DFT results

| Crystal | Symmetry | Case | Theory | Remark | Highest-frequency Γ mode without LO–TO splitting [cm^-1] |
|---|---|---|---|---|---|
| SnV2O6 | No. 15 | - | PET-OMAD-S (machine-learned potential) | without LO-TO splitting | 874 |
| NbGe2 | No. 70 | - | HSE06 | without LO-TO splitting | 289 |
| LiIn3Sb2Te2 | No. 115 | - | PBEsol | without LO-TO splitting | 332 |
| NaZnCl3 | No. 148 | on the lattice of NaMnCl3 | HSE06 | without LO-TO splitting | 243 |
| SiBr3 | No. 148 | at 4 GPa | PBEsol+D3 | without LO-TO splitting | 586 |
| HfMo2VC4 | I4/mmm | - | PET-MAD-S 1.6 (machine-learned potential) | without LO-TO splitting | 699 |
| CuAgHgSnSe2Te2 | No. 5 | -0.8% biaxial strain in the (010) plane | r²SCAN | without LO-TO splitting | 206 |
| TiRu4Al3 | No. 123 | - | PET-OMat-S (machine-learned potential) | without LO-TO splitting | 336 |
| NbZr2CN2 | I4mm | - | PET-OMAD-S (machine-learned potential) | without LO-TO splitting | 613 |
| CrB-type VB | - | - | vdW-DF3-opt2 | without LO-TO splitting | 780 |
| B2PSb | R3m | - | r²SCAN | without LO-TO splitting | 768 |
| Al5As3Bi2 | No. 160 | - | r²SCAN | without LO-TO splitting | 371 |